First-principles data

BiTaSe4 in Cm, sheet, 1 layer
functional: MACE-MPA-0 (machine-learned potential)
remark: doubtful: it includes the strain energy of another functional's geometry
enthalpy of formation: -0.4 eV per atom

scheelite-type zirconium(IV) silicate
functional: GGA-PBEsol
enthalpy of formation: -3.2 eV per atom
expt.: ZrSiO4 (zircon, I41/amd): formation enthalpy -2033.4 kJ/mol (298 K)

Al3InO6 in #8
functional: GGA-PBE
enthalpy of formation: -2.6 eV per atom

calcium fluoride hydride in #216
functional: GGA-PBEsol
remark: doubtful: it includes the strain energy of another functional's geometry
enthalpy of formation: -2.3 eV per atom

LiBiCl4 in C2/m
functional: PBE+D3(BJ)
enthalpy of formation: -1.4 eV per atom

Ni4GeSi3 in #38
functional: GGA-PBEsol
enthalpy of formation: -0.5 eV per atom

Li2BaSrB6S12 in #1
functional: GGA-PBEsol
remark: doubtful: it includes the strain energy of another functional's geometry
enthalpy of formation: -0.9 eV per atom

Zr3SnC4 in P-43m
functional: GGA-PBEsol
enthalpy of formation: 0.1 eV per atom

CdI2-type platinum(IV) selenide, two-dimensional (2D) nanosheet, thickness 1 layer
functional: DFT-LDA
remark: doubtful: it includes the strain energy of another functional's geometry
enthalpy of formation: -0.3 eV per atom

GeSiN2O in #9
functional: GGA-PBE
remark: doubtful: it includes the strain energy of another functional's geometry
enthalpy of formation: -1.0 eV per atom

lanthanum aluminium oxide in #74
functional: MACE-MPA-0 (machine-learned potential)
enthalpy of formation: -3.5 eV per atom
expt.: La2Al2O6 (R-3c): formation enthalpy -3588 kJ/mol (298 K)

In3Al3P3Sb2As in P31m
functional: r²SCAN
enthalpy of formation: -0.3 eV per atom